DFT results

At the GGA-PBEsol level, tetragonal Cd1 F4 Pb1 [P4/mmm] shows a softest optical mode frequency at q = 0 (negative if unstable) of 80.94 cm-1.

At the BLYP level, orthorhombic Ge2 Lu2 Zn1 [Immm] (with the lattice vectors of Lu2ZnSi2) shows a mean density of states in a window of roughly ±0.2 eV centred on EF of 0.618 states/eV per atom.

At the rVV10 level, CTe2 [P-3m1] shows a mean density of states in a window of roughly ±0.2 eV centred on EF of 0.698 states/eV per atom, an average electron speed at the Fermi level of 6.140 10⁵ m/s and an energy relative to the Pa-3 phase of 245.1 meV per atom.

At the non-SCC DFTB (tight binding) level, monoclinic O2 Si1 [Cc] ([010]–[001] shear strain: +4.5%) (remark: doubtful: this method may have relaxed the cell to another structure than the given one) shows an E_strained − E_unstrained of 0.404 meV per atom and a shear stress of 1.190 GPa.

At the DFT-LDA level, SrRuO3 [P21/m] shows a formation energy of -2.16 eV/atom.

At the GGA-PBEsol level, SiSeO [P31] shows an electron effective mass m* of 0.41 m_e.

According to N12, RbMgBiCl6 [P312] (at 3 GPa) has a median ħω of optical transitions of 8.608 eV.

According to GGA-PBEsol, rhombohedral Ge1 Li1 Na1 O6 Te1 [R3] ((0001) plane strained biaxially by -2%) has an E_strained − E_unstrained of 10.20 meV per atom and an average in-plane normal stress (+ tensile, − compressive) of -6.793 GPa.